Q: What does DD-r2SCAN give for Ni on Hf's site in monoclinic HfO2 in P21/c (net spin 2 μB at charge 0 and 1 μB at charge -1) (remark: the spin is unsure; a lower electronic state was found; the host also self-traps holes; such values missed their lab check)?
A: The vertical luminescence energy for valence-band hole capture, initial defect charge -1 is 0.21 eV and the optical ionization energy (vertical) for hole detrapping from charge 0 is 2.92 eV.

Task: estimate the HISS result for Os at the Ga position in wurtzite gallium mononitride (M<sub>tot</sub> = 0 μ_B at q = +1, M<sub>tot</sub> = 1 μ_B at q = 0) (remark: such values missed their lab check).
Answer: vertical emission energy for radiative electron capture at charge state +1 0.21 eV, optical ionization energy (vertical) for electron detrapping from charge 0 1.63 eV, vertical luminescence energy for valence-band hole capture, initial defect charge 0 2.43 eV and optical ionization energy (vertical) for hole detrapping from charge +1 3.85 eV

Q: What does HISS give for a defect pair of a substitutional Ag dopant and interstitial H in c-elemental silicon (M<sub>tot</sub> = 2 μ_B at q = 0, M<sub>tot</sub> = 1 μ_B at q = -1) (remark: the spin is unsure; such values missed their lab check)?
A: The vertical emission energy for radiative electron capture at charge state 0 is 0.32 eV, the optical ionization energy (vertical) for electron detrapping from charge -1 is 0.63 eV, the vertical luminescence energy for valence-band hole capture, initial defect charge -1 is 0.79 eV and the optical ionization energy (vertical) for hole detrapping from charge 0 is 1.10 eV.

Task: estimate the HSE06 result for a defect pair of B at the Si position and a C vacancy in 4H-carborundum (h site of C, k site of Si, net magnetization 0 μB in the +1 charge state and 1 μB in the 0 charge state, +1 charge state in a metastable structure) (remark: such energies were too low in their lab check).
Answer: vertical emission energy for radiative electron capture at charge state +1 0.59 eV, optical ionization energy (vertical) for electron detrapping from charge 0 1.54 eV, vertical luminescence energy for valence-band hole capture, initial defect charge 0 1.61 eV and optical ionization energy (vertical) for hole detrapping from charge +1 2.55 eV

Q: What does DD-r2SCAN give for interstitial H next to interstitial O in beta-Si3N4 in P63/m (net spin 1 μB at charge 0 and 0 μB at charge -1, in a metastable form at charge -1) (remark: one charge is never the lowest (negative U); such values missed their lab check)?
A: The vertical emission energy for radiative electron capture at charge state 0 is 3.42 eV, the optical ionization energy (vertical) for electron detrapping from charge -1 is 6.38 eV, the vertical luminescence energy for valence-band hole capture, initial defect charge -1 is 0.57 eV and the optical ionization energy (vertical) for hole detrapping from charge 0 is 3.53 eV.